Simulation summary

Within TASK, a normal Ge–Ge bond carrying 2 additional F atoms close to the interface of Ge(001) with nitrided GeO2 (located in Ge, interface 2 at a distance of 1.1 Å) (remark: one site in one model; a metastable level in HSE06; includes a wider rearrangement of the stack; the same calculation in HSE06 missed its lab check) is found to have a +2/+1 trap level above the germanium valence band edge of 0.26 eV.